Calculated properties

According to r2SCAN, TiAl3O6 [R3] (on the lattice of YAl3O6) has a magnetic moment per atom of 0.10 μB/atom.

At the LDA level, FeCo2Ni [P4/mmm] shows a magnetic moment per atom of 1.47 μB/atom.

According to PBEsol, Fe₂Co₃ [I4/mmm, #139] has a magnetic moment per atom of 2.13 μB/atom.

According to LDA, Co₃Au₃PdZn [P4mm, #99] has a magnetic moment per atom of 0.67 μB/atom.

At the RPBE level, TiVO₄ [Cmmm, #65] shows a magnetic moment per atom of 0.17 μB/atom.

According to r2SCAN, BaCuCoF₇ [C2, #5] has a magnetic moment per atom of 0.00 μB/atom.

According to PBE, tetragonal perovskite SrRuO₃ [I4/mcm, #140] ((001) plane strained biaxially by -1.2%) has a magnetic moment per atom of 0.38 μB/atom. Measurements on unstrained SrRuO3 (GdFeO3-type orthorhombic perovskite, Pnma) find a saturation moment per atom of 0.32 μB (approximate).

At the PBE level, Sr₂Co₅Cd₅ [P-6m2, #187] shows a magnetic moment per atom of 0.58 μB/atom.

According to RPBE, Co4HfVSi4 [Cmmm] has a magnetic moment per atom of 0.19 μB/atom.

According to optB86b-vdW, CoPtNi₂ [C2/m, #12] has a magnetic moment per atom of 0.85 μB/atom.

At the r2SCAN level, Fe₃NiB₂ [Cmcm, #63] ((001) plane strained biaxially by -2%) shows a magnetic moment per atom of 1.18 μB/atom.

According to PBEsol, TaVSe₅ [I4mm, #107] (6 GPa) has a magnetic moment per atom of 0.00 μB/atom.

According to AM05, VHfZrNbO8 [I-4] (at 3 GPa) has a magnetic moment per atom of 0.17 μB/atom.

At the WC level, Mg₇Ti [Fm-3m, #225] shows a magnetic moment per atom of 0.19 μB/atom.

At the PBE level, VMoSSe₃ [P3m1, #156] shows a magnetic moment per atom of 0.15 μB/atom.

According to PBE, Mg₂Ir₅CoB₂ [P4/mbm, #127] has a magnetic moment per atom of 0.27 μB/atom.